First-principles data

We ran optB86b-vdW on r²SCAN geometries on vacancy-mediated Pd diffusion in niobium disilicide (NbSi2) (P6_222) (substitutional on the Si site, paired with a Si vacancy, chemical potentials limited by the elemental phases or spontaneous vacancy formation, competing compounds neglected) (remark: the same calculation in r2SCAN missed its lab check; diffusion in real samples may be far faster) and found that its activation energy of diffusion with equilibrium vacancies, Nb-rich is 2.21 eV and its activation energy of diffusion with equilibrium vacancies, Si-rich is 3.01 eV. We ran RPBE on interstitial B at the Σ5 (310)[001] symmetric tilt grain boundary in CsCl-type NiAl (areal density of 1 B per 0.52 nm² of interface, extension normal to the interface at 0 K, in-plane cell vectors frozen, 112-site bicrystal, minimum width 5.7 Å, interfaces 13 Å apart, strain relative to the B-free bicrystal length, tensile stress positive) and found that its stress along the loading direction at 0% strain is -1.7 GPa, its stress along the loading direction at 3% strain is 4.1 GPa, its stress along the loading direction at 6% strain is 8.8 GPa, its stress along the loading direction at 9% strain is 12.6 GPa, its stress along the loading direction at 12% strain is 15.7 GPa and its stress along the loading direction at 15% strain is 17.9 GPa. We ran rev-vdW-DF2 on subsurface interstitial F under the Si/Ti-terminated C54-TiSi2(131) surface (axes a < b < c, 1.4 F atoms/nm², most stable site 2.15 to 4.3 Å deep) (remark: this method missed its lab check on pure metals; metastable, as a structure with a displaced host atom lies lower) and found that its energy change on inserting one F atom into the solid from gaseous HF with evolution of ½ H2 gas (negative if energy is released) is 1.80 eV and its energy relative to the F adatom is 3.85 eV. We ran LAK on r²SCAN geometries on an O atom (neighbours In at 2.15 Å (which has 5 O), In at 2.16 Å (5 O), In at 2.27 Å (4 O), In at 2.33 Å (6 O); 2.94 Å from the defect) at an O vacancy (charge 0; the missing O was bonded to 3 In; nearest metals In at 1.9 Å, In at 2.0 Å, In at 2.3 Å, In at 2.5 Å and In at 3.4 Å) in amorphous In2O3 (remark: such values missed their lab check; a learned potential made the glass; it may ionize in a larger cell; includes a lasting rearrangement of the glass) and found that its ¹⁷O quadrupole coupling C_Q (eQV_zz/h) is -1.75 MHz and its EFG tensor asymmetry is 0.25. We ran ωB97M-V/SMD//B3LYP-D4 on the intermediate in the aqueous oxidation of the Si-Si bond of SiH(OSiH3)2-SiH3 (a cluster model of silicon's native oxide) by ClO⁻ (3 further explicit waters, etchant at 1 mol/L, multistep oxidation; at this point: adduct) and found that its WBI(Si–Si_leaving) is 0.85, its central Si atomic charge (IAO) is 1.22 e and its q_IAO(leaving Si) is 0.28 e. We ran r²SCAN on r²SCAN+rVV10 geometries on a Cl atom (bonded to La of the surface; accepting 3 H bonds from O) of reacted Cl2 (split into 2 × Cl (on La)) on hydroxylated hexagonal La2O3(0001) with a surface OH concentration of 10.0 × 10¹⁴ cm⁻² (surface concentration Γ = 0.83 nm⁻²) (remark: one of several forms of this termination; the surface is metastable, as it has a lower form; other products may be lower) and found that its Bader atomic charge q(Cl) in the electronic ground state is -0.79 e. We ran rev-vdW-DF2 on r²SCAN+rVV10 geometries on the reaction B-O + HBr → B-Br + H-O of one molecule with one B-O bond in Si28B6P4O75 model of BPSG with three B and two P for every 14 Si (at a single typical bond 1.35 Å long, where the attacked boron has 3 B–O bonds and the leaving oxygen has 1 O–B and 1 O–Si bonds 142° apart) (remark: not checked against measurements; the glass is a bond-switching model) and found that its encounter complex energy relative to the infinitely separated molecule and glass is 0.00 eV. We ran DD-PBE0 on HSE06 geometries on C on Ge's site next to a vacancy of Ge in diamond-cubic Ge (Fd-3m) (at the measured lattice, charge -1, spin 1/2, about Cs symmetry, nucleus: Ge with 4 Ge at 2.45 to 2.46 Å, 5.81 Å from the atom with the most spin) (remark: sensitive to the k-mesh; the isotropic part lacks core polarization) and found that its ⁷³Ge isotropic HF parameter a is -2.79 MHz and its ⁷³Ge axial hyperfine parameter b (defined by A∥ = a + 2b) is -0.68 MHz. We ran PBEsol ΔSCF on HSE06 geometries on a Si atom (bonded to 1 O at 1.61 Å, 2 N at 1.72 to 1.87 Å and 1 C at 1.86 Å; 2.0 Å from the defect's centre; 0.7 Å into the 4H-SiC from the interface) at interstitial H (charge +1; 1.9 Å into the 4H-SiC from the interface) in a stack of nitrided SiO2 on 4H-SiC(11-20) (remark: atoms' shifts narrowly missed their lab check; one small model of the interface; the frozen core made Si's shifts 12% too large in test molecules) and found that its Si 2p core-level shift relative to the mean binding energy inside defect-free 4H-SiC is 2.17 eV, its Si 2p core-level shift in the initial-state approximation, relative to the average for atoms inside the 4H-SiC in the absence of the defect is 1.69 eV and its Si 2p CLS, final-state part (ref. mean line inside defect-free 4H-SiC) is 0.48 eV. We ran optB88-vdW on rev-vdW-DF2 geometries on an ordered monolayer of the amine C4H11N (R-NH2 → RNH2*, R = butyl) on bare (001) facet of the β polymorph of Mo2N (coverage 5.54 molecules nm⁻², 1 per surface cell) (remark: not checked against measurements; r2SCAN+rVV10's magnetism here may be an artefact; the uncoated surface has a lower, rebuilt form) and found that its grafting energy per molecule from the vapour onto the ungrafted surface (favourable when negative) is -1.47 eV. We ran DFT-PBEsol on α-In2Se3-type GaInSSe2 monolayer, atomic planes Se/Ga/S/In/Se from bottom to top (polarization-flipped form, relaxed in-plane lattice, relative to polar (tetrahedral site at bottom)) (remark: not checked against measurements) and found that its relative energy (polar phase set to zero) is 472.09 meV per 5-atom cell. When a vacancy of C next to a vacancy of C in C (Fd-3m) (net spin 2 μB at charge 0 and 1 μB at charge -1) is calculated with DD-r²SCAN (remark: the spin is unsure; may be a broken-symmetry spin state), the ΔQ (0/-1) is 0.37 amu^½ Å and the maximum ionic displacement between the 0 and -1 charge states is 0.06 Å. We ran DFT-r2SCAN on Sb_{Ga} in gallium(III) phosphide (GaP) (total magnetic moment 0 μB for q = 0 and 1 μB for q = -1) (remark: other motions may carry the capture; one charge would lose its carrier to a band; from an extrapolated curve; such barriers missed their lab check, and real ones can be far lower) and found that its Marcus barrier for hole capture in charge state -1 is 2.41 eV. We ran DFT-r2SCAN on an In atom (bonded to 5 O; 2.68 Å from the defect) at interstitial H (charge -1; as a hydroxyl; nearest metals In at 2.7 Å, In at 2.7 Å, In at 2.7 Å, In at 2.8 Å and Ga at 3.1 Å) in amorphous In-Ga-Zn oxide (In:Ga:Zn = 3:1:1) (remark: not checked against measurements; a learned potential made the glass; metals trap two of the electrons, and in HSE06 such forms are almost never as stable as charge +1; includes a lasting rearrangement of the glass; without the cell's charged background, about 0.2 eV higher per unit of positive charge; with the core hole its sign may differ) and found that its In 1s binding energy shift in the initial-state approximation, relative to the In mean in the pristine film is -0.28 eV and its initial-state In 1s core-level binding energy shift relative to the same atom in the defect-free structure is -0.59 eV. When a free-standing (010) film of 6 cation layers cut from polar orthorhombic (Pca21) Hf0.5Zr0.5O2 (polar axis c, Hf and Zr in alternate planes, at -3% biaxial strain, bare) is calculated with one-shot HSE06 on r²SCAN+rVV10 orbitals and geometries (remark: not checked against measurements; it may have no barrier to the lower form; only metastable), the surface energy (mean of both faces, relative to the equally strained crystal) is 1.80 J/m2 and the excess energy over the strain-free bulk monoclinic polymorph (P21/c) is 616.9 meV per cation. We ran HISS on an O vacancy with added 2 F near the interface of amorphous HfO2 on amorphous SiO2 (0.8 Å into the amorphous SiO2 from interface 1) (remark: one site in one model; not checked against measurements) and found that its binding energy of 2 F relative to free atoms (positive = bound), in charge state 0 before and after is 9.14 eV, its binding energy against dissociation into 2 free F atoms (positive = bound), at E_F = E_V + E_g/2 of amorphous HfO2 is 9.14 eV and its total energy gain from adding 2 free F atoms, with the Fermi level at the bottom of the conduction band of amorphous HfO2 is 9.14 eV.